DFT results

GGA-PBE run on rhombohedral RhCo(11-20) surface (R-3m, rhombohedral), 6.6 Å film finished: surface energy per unit area = 2.20 J/m²
GGA-PBEsol run on IrWO5 (Amm2), (010) surface, 7.8 Å film finished: surface energy per unit area = 0.76 J/m²
EAM (force field) run on tetragonal FeCo2(001) surface (I4/mmm, tetragonal), 5.3 Å film finished: surface energy per unit area = 1.99 J/m²
PBEsol+U run on monoclinic Na3In2CoO6(010) surface (C2/m, monoclinic), 14.1 Å film (remark: doubtful: it includes the strain energy of another functional's geometry) finished: surface energy per unit area = 1.40 J/m²
GGA-PBE run on hexagonal NaHg2(10-10) surface (P6/mmm, hexagonal), 13.5 Å film finished: surface energy per unit area = 0.38 J/m²
GGA-PBE run on ZrMoN2 (P-6m2), (11-20) surface, 7.5 Å film finished: surface energy per unit area = 1.51 J/m²
PET-OMAD-S (machine-learned potential) run on fcc lanthanum(001) surface (Fm-3m, cubic), 20.6 Å film finished: surface energy per unit area = 0.57 J/m²
GGA-PBEsol run on rhombohedral MnCu(10-10) surface (R-3m, rhombohedral), 4.9 Å film (remark: doubtful) finished: surface energy per unit area = 2.62 J/m²
PET-OMAD-S (machine-learned potential) run on tetragonal LaAuAl3(100) surface (I4mm, tetragonal), 8.7 Å film finished: surface energy per unit area = 1.12 J/m²
r²SCAN+rVV10 run on cubic RuGe(110) surface (Pm-3m, cubic), 17.0 Å film (remark: doubtful: it includes the strain energy of another functional's geometry) finished: surface energy per unit area = 1.64 J/m²
GGA-PBE run on rhombohedral GaAlSb2(11-20) surface (R3m, rhombohedral), 6.5 Å film (remark: doubtful: it includes the strain energy of another functional's geometry) finished: surface energy per unit area = 0.55 J/m²
MACE-MPA-0 (machine-learned potential) run on trigonal Na3Li3Sb2(11-20) surface (P3m1, trigonal), 7.6 Å film finished: surface energy per unit area = 0.35 J/m²
GGA-PBEsol run on rhombohedral K4HgP2(11-20) surface (R-3m, rhombohedral), 8.4 Å film finished: surface energy per unit area = 0.32 J/m²
GGA-PBEsol run on orthorhombic Cd2ZnTe3(100) surface (Imm2, orthorhombic), 4.5 Å film finished: surface energy per unit area = 0.24 J/m²
r²SCAN run on trigonal CdZnO2(11-20) surface (P3m1, trigonal), 8.4 Å film finished: surface energy per unit area = 0.82 J/m²
GGA-PBEsol run on orthorhombic In2GaSb2Bi(010) surface (Imm2, orthorhombic), 6.9 Å film finished: surface energy per unit area = 0.47 J/m²